Simulation summary

single manganese adatom on molybdenum (110) subjected to 1.5% in-plane biaxial compression by r2SCAN+rVV10 → d_min(adatom–Mo) at the saddle point of the lowest-energy hopping path 2.58 Å, elevation above the unadsorbed surface's outermost atom at the activated state of the easiest hop 2.15 Å, Bader charge at the saddle point for the most favorable hop 0.29 e, magnitude of the adatom's Hirshfeld magnetic moment (spin only) at the easiest hop's transition state 4.46 Bohr magnetons